| crystal | symmetry | system | functional | remark | result |
|---|---|---|---|---|---|
| ordered SrZr0.5Ti0.5O3 | P4/mmm, #123 | 3 GPa | WC | doubtful | hole conductivity effective mass (directional harmonic mean) 1.237 m_e |
| SnCdTl2Te4 | I-42m, #121 | uniaxially strained by -0.75% along [110] | DFT (LDA) | doubtful: the gap is so narrow that the bands may be inverted | hole conductivity effective mass (directional harmonic mean) 0.429 m_e |
| ordered Sn0.2Ge0.8Se0.2Te0.8 | Cm, #8 | (010)-plane biaxial strain: -1% | DFT-PBE | - | hole conductivity effective mass (directional harmonic mean) 0.202 m_e |
| ordered Sr0.5Ca0.5SnO3 | P4/mmm, #123 | - | DFT (LDA) | doubtful | hole conductivity effective mass (directional harmonic mean) 1.008 m_e |
| TaNbO5 | Pm | - | DFT (LDA) | doubtful | hole conductivity effective mass (directional harmonic mean) 2.138 m_e |
| α-Ga2O3 | R-3c | - | DFT (LDA) | - | hole conductivity effective mass (directional harmonic mean) 1.358 m_e |
| ordered PbHf0.5Ti0.5O3 | Fm-3m, #225 | - | rSCAN | - | hole conductivity effective mass (directional harmonic mean) 0.465 m_e |
| Cu2InAlO4 | P2/m | - | DFT-PBEsol | - | hole conductivity effective mass (directional harmonic mean) 1.127 m_e; Voigt–Reuss–Hill shear modulus 54.74 GPa; Young's modulus (Voigt–Reuss–Hill average) 146.9 GPa; Poisson's ratio νH in the Hill approximation 0.342; isotropic aggregate VP 6.229 km/s |